Computed values

With ωB97X-D3(BJ), we obtain for gaseous SI2 (name: sulfur diiodide) a S Hirshfeld charge of -0.05 e and a partial charge per I atom (Hirshfeld) of 0.02 e.